Computed values

Formula & Space group & Case & Functional & Remark & Work function [eV] \\
\hline
FeCo4Ni (11-20) & P3m1, trigonal & 3.7 Å film & HSE06 hybrid DFT & doubtful: the run may have ended in a false, metastable or unconverged electronic or spin state & 4.1 \\
L12 TiRh3 (111) & - & 6.6 Å film & HSE06 hybrid DFT & - & 4.7 \\
SrMgAg5 (100) & I-4m2, tetragonal & 7.2 Å film & r²SCAN+SOC & - & 3.9 \\
Rh4CoNi5 (100) & C2/m, monoclinic & 19.1 Å film & HSE06 hybrid DFT & - & 4.3 \\
RhCoNiAl3 (11-20) & P3m1, trigonal & 6.1 Å film & DFT (PBEsol) & - & 4.9 \\
Ta5Mo4Pt (101) & P4/mmm, tetragonal & 9.5 Å film & optB88-vdW & - & 4.0 \\
TiRuAgAl & I-4m2 & (100) surface, 5.6 Å film & HSE06 hybrid DFT & - & 4.4 \\
TiAl5 (010) & C2/m, monoclinic & 12.8 Å film & r2SCAN meta-GGA & - & 4.0 \\
Ni2AgCu5 (110) & Pmm2, orthorhombic & 4.2 Å film & r²SCAN+rVV10 & - & 5.0 \\
MgY2Ag & P4/mmm & (110) surface, 5.2 Å film & HISS & - & 3.5 \\
BaRhPdSb2 & P4/nmm & (100) surface, 4.7 Å film & DFT (PBEsol) & - & 3.4 \\
Y3Sc2 & - & (001)-oriented slab, about 8 Å thick ({11-21} on the underlying hexagonal axes) & r2SCAN meta-GGA & - & 3.2 \\
α-Sr2CrO4 (001) & I4/mmm, tetragonal & 18.8 Å film & r2SCAN meta-GGA & - & 3.1 \\
Y2CuO4 (110) & Cmce, orthorhombic & 4.9 Å film & HSE06 hybrid DFT & - & 4.1 \\
Pt4CuGa (100) & C2/m, monoclinic & 16.5 Å film & optPBE-vdW & - & 5.7 \\
AgCu2Al4 (100) & I4mm, tetragonal & 6.9 Å film & WC & doubtful: the cell's symmetry or starting geometry may have kept it from a lower structure & 3.9 \\
MgHfZn & - & (100)-oriented slab, about 8 Å thick, with In for the outermost Mg & v2-sregTM & - & 4.1 \\
Y2CuAl3 (010) & Cm, monoclinic & 8.9 Å film & HSE06 hybrid DFT & - & 3.9 \\
ZrRuNiIn (110) & F-43m, cubic & 9.0 Å film & HSE06 hybrid DFT & - & 4.1 \\
AgCu3 (110) & P4/mmm, tetragonal & 7.6 Å film & HSE06 hybrid DFT & - & 4.2 \\
Hf4C3 & R-3m & (10-11) surface, 5.6 Å film & DFT (PBEsol) & - & 4.3 \\
CaPd4Bi2 (100) & P4_2/mnm, tetragonal & 8.0 Å film & r2SCAN meta-GGA & - & 3.6 \\
CoPt2Ni & R-3m & (11-20) surface, 6.7 Å film & HSE06 hybrid DFT & - & 4.6 \\
CaScTiPt2 (100) & I-4m2, tetragonal & 8.7 Å film & DFT-LDA & - & 3.7 \\
TiNb2Mo (110) & Fm-3m, cubic & 9.1 Å film & HSE06 hybrid DFT & - & 4.5 \\
TaP (100) & I4_1md, tetragonal & 9.9 Å film & r2SCAN meta-GGA & - & 4.8 \\
211 MAX phase Ta2AlC (10-10) & - & 5.3 Å film & DFT (PBEsol) & - & 4.4 \\
Cr2AlC & R3m & (11-20) surface, 4.2 Å film & DFT (PBEsol) & - & 4.1 \\
MoZn3 (111) & Pm-3m, cubic & 6.6 Å film & MS1 & - & 4.3 \\
Sc4CoPd2Zn & R-3m & (10-10) surface, 5.3 Å film & HSE06 hybrid DFT & - & 3.4 \\
V8Cr (100) & I4/mmm, tetragonal & 8.8 Å film & DFT-LDA & - & 4.0 \\
TiNbSi & P-62m & (10-10) surface, 17.6 Å film & HSE06 hybrid DFT & - & 4.1 \\